{"formula": "adsorbate-free TiN(100) paired with non-crystalline Al2O3 bearing 7.2 OH per square nanometre", "case": "initial uptake of tetrakis(dimethylamido)molybdenum after the inhibitor (dimethylamino)trimethylsilane (100 Pa; a full layer wherever it stays), p_precursor = 10 Pa", "xc": "transition-state theory on optB88-vdW//r²SCAN+rVV10 (no better than guessing on published processes)", "remark": "r2SCAN+rVV10 missed its lab check on sticking probabilities; first steps on ideal surfaces, not a film's selectivity; one patch of a glass that a learned potential made; the slab has a lower form; this approach missed its lab check on selectivity", "log10 of the uptake rate on TiN(100) over that on Al2O3 (150 °C)": 27.3}